At the HSE06 hybrid DFT level, a Si dangling bond (backed by two Si and one Ge, a centre of the Pb family) near the interface of SiO2 on biaxially strained Si0.5Ge0.5(001) (in-plane lattice constant of Si) (Si0.5Ge0.5 side of interface 1, d = 0.9 Å) (remark: one site in one model; shallow levels aren't counted) shows a thermodynamically stable charge state for E_F at the Si0.5Ge0.5 valence band maximum of 0.00 e and a stable charge state at the CBM of Si0.5Ge0.5 of -1 e.